DFT results

## wurtzite ZnO, Ag–N defect pair (Ag$_{Zn}$–N$_{O}$), charge +1, spin 1/2, about Cs symmetry, nucleus: Zn with 4 O at 1.92 to 2.10 Å, 2.83 Å from the atom with the most spin, mean of 2 alike
HSE06 hybrid DFT results
remark: this charge is never the stable one; the ground state is unsure
C$_Q$(⁶⁷Zn): 37.7 MHz
asymmetry of the EFG tensor: 0.19
Voronoi spin population of the atom: 0.013 electrons
s-projected spin magnetization within the atom's PAW sphere: 0.002 electrons
site-projected net spin of p character (PAW sphere): 0.006 electrons
d-orbital spin population in the atom's PAW sphere: 0.006 electrons

## rutile SnO$_2$, Ta–Zn defect pair (Ta$_{Sn}$–Zn$_{Sn}$), charge 0, spin 1/2, about Cs symmetry, nucleus: Zn with 5 O at 2.01 to 2.27 Å, part of the defect, 2.27 Å from the atom with the most spin
r2SCAN on HSE06 geometries results
C$_Q$(⁶⁷Zn): 17.8 MHz
Voronoi spin population of the atom: -0.004 electrons

## zinc-blende GaAs (F-43m), Zn on Ga's site next to a vacancy of As, charge +1, spin 1/2, about Cs symmetry, nucleus: Zn with 3 As at 2.39 Å, part of the defect, 4.26 Å from the atom with the most spin
r2SCAN on HSE06 geometries results
remark: this charge is never the stable one
C$_Q$(⁶⁷Zn): 53.7 MHz
Voronoi spin population of the atom: 0.041 electrons